DFT results

| formula | symmetry | system | functional | remark | result |
|---|---|---|---|---|---|
| GeAsSe | Pnna, #52 | substitutional F impurity at the Se site | G₀W₀@r2SCAN + r2SCAN+rVV10 relaxation energies | a charge may not be stable; not converged with the cell's size; not checked against measurements | transition level ε(+/0) measured from the VBM 1.35 eV; transition level ε(0/-) measured from the VBM 1.28 eV |
| β-Si3N4 | P63/m | interstitial As | G₀W₀@r2SCAN + r2SCAN relaxation energies | a lower state may be missing; the host's gap may be too narrow; not converged with the cell's size; not checked against measurements | transition level ε(2+/+) measured from the VBM 2.06 eV; transition level ε(+/0) measured from the VBM 3.20 eV; transition level ε(0/-) measured from the VBM 3.69 eV; transition level ε(-/3-) measured from the VBM 4.81 eV |
| ZnInGaO4 (indium gallium zinc oxide) | R3m, #160 | substitutional Sc impurity at the In site | DD-RSH-CAM | less sure for a partly filled d or f shell; the carriers may be the host's own; a charge may not be stable; the host's gap may be too wide | transition level ε(2+/0) measured from the VBM 1.12 eV; transition level ε(2+/0) measured down from the CBM 3.35 eV |
| wurtzite aluminum nitride | - | complex of the N vacancy and a substitutional Ga impurity at the Al site, in its lowest form at each charge | HSE06 hybrid DFT | not checked against measurements | transition level ε(+/0) measured from the VBM 4.08 eV; rate of change with pressure of ET − EV for the (+1/0) level 1 meV/GPa; pressure coefficient of the depth of the (+1/0) charge transition level below the conduction band edge 43 meV/GPa |